DFT results

According to HSE06, Zr8O10N2Se3 in R-3m has a calculated band gap of 0.67 eV.

According to HSE06, KSrGeNbO6 in P63/mmc has a calculated band gap of 3.48 eV.

According to r²SCAN, Tm7Te in Cmcm (remark: 4f levels left out) has a calculated band gap of 0.00 eV.

According to HSE06, Ni3Ta7O19 in P63/m has a calculated band gap of 1.53 eV.

According to DD-r²SCANH, Li4Si3(BF4)4F12 in I-43m has a calculated band gap of 14.84 eV.

At the r²SCAN+U level, CaTiP2O6 in P312 shows a calculated band gap of 2.15 eV.

At the r²SCAN+U level, SrLa2Cu3O7 in Pbam shows a calculated band gap of 1.10 eV.

At the r²SCAN level, Ti2CrSn4 in Cccm shows a calculated band gap of 0.00 eV.

At the r²SCAN level, CoInSn2 in Aea2 shows a calculated band gap of 0.00 eV.

At the HSE06 level, Ca6HgO8 in Fm-3m shows a calculated band gap of 1.74 eV.

At the r²SCAN level, BaTi4Cu2 in P63/mmc shows a calculated band gap of 0.00 eV.

According to r²SCAN+rVV10, CdAlGeAs3 in P2221 has a calculated band gap of 0.63 eV.

According to r²SCAN+rVV10, GeSi2P4 in P-3m1 has a calculated band gap of 0.00 eV.

According to HSE06, Cu3In2Ga3P2S6 in I-42m has a calculated band gap of 1.77 eV.

At the HSE06 level, P4O9 in P21/m shows a calculated band gap of 6.36 eV.

According to r²SCAN, HfZrFe4 in F-43m has a calculated band gap of 0.00 eV.

According to HSE06, Be6SiC4 in P-4m2 has a calculated band gap of 1.45 eV.

At the r²SCAN level, Y2O2(CN2) in Immm shows a calculated band gap of 4.13 eV.

At the r²SCAN level, Ba2CaMnSe4 in P21/m shows a calculated band gap of 1.98 eV.

According to HSE06, La2Sc4O9 in C2/m has a calculated band gap of 4.46 eV.

According to HSE06, beta-NaFeO2 has a calculated band gap of 4.65 eV.

According to r²SCAN+rVV10, Zn4P2S in P43212 has a calculated band gap of 1.54 eV.

At the r²SCAN level, NbMn2Ga5 in P4/mmm shows a calculated band gap of 0.00 eV.

At the GGA-PBEsol level, SrFeAlTiN2 in P21/m shows a calculated band gap of 0.00 eV.